MnBi2S2Te2 in R3m, sheet, 2 layers
functional: rev-vdW-DF2
magnetic moment: 0.7 μB per atom

L10 iron palladium(110) in P4/mmm, 5.7 Å thin film
functional: DFT-PBEsol
magnetic moment: 1.7 μB per atom

GdSb (gadolinium antimonide), (001)-cut slab, ~9 Å thick
functional: DFT-PBEsol
magnetic moment: 3.5 μB per atom

LaMnSi<sub>2</sub>(001) in Cmcm, 4.0 Å thin film
functional: DFT (r2SCAN)
magnetic moment: 1.0 μB per atom

Ba2RuSnO6 in Fm-3m
functional: r2SCAN+rVV10
magnetic moment: 0.2 μB per atom

α-iron
functional: DFT (r2SCAN)
magnetic moment: 2.6 μB per atom
experiment: saturation moment per atom = 2.22 μB (ground state)

TiAu<sub>3</sub>(100) in I4/mmm, 6.4 Å thin film
functional: DFT-PBE
magnetic moment: 0.0 μB per atom

Co2B in I4/mcm, (101) surface, 8.1 Å film
functional: DFT-PBE
magnetic moment: 0.7 μB per atom